Simulation summary

amorphous InGaZnO4, O atom (bonded to 2 In, 1 Ga and 1 Zn; 3.47 Å from the defect) at interstitial H (charge -1; as a hydroxyl; nearest metals Zn at 2.2 Å, Zn at 2.3 Å, Ga at 2.4 Å, In at 2.7 Å and In at 3.0 Å)
functional: HSE06 on r2SCAN geometries
remark: such values missed their lab check; a learned potential made the glass; it may ionize in a larger cell; metals trap two of the electrons, and in HSE06 such forms are almost never as stable as charge +1; includes a lasting rearrangement of the glass
oxygen-17 quadrupolar coupling C_Q: -3.77 MHz